Simulation summary

wurtzite GaN (P6$_3$mc, no. 186), magnesium dopant on a gallium site complexed with a cadmium dopant on a gallium site (Mg$_{\mathrm{Ga}}$–Cd$_{\mathrm{Ga}}$), charge -1, spin 1/2, about Cs symmetry, nucleus: Ga with 4 N at 1.92 to 1.97 Å, 4.43 Å from the atom with the most spin, mean of 2 alike; DD-PBE0 on HSE06 geometries (remark: the isotropic part lacks core polarization); isotropic ⁶⁹Ga hyperfine coupling a: -9.77 MHz; axial ⁶⁹Ga hyperfine coupling b (A∥ = a + 2b): 1.06 MHz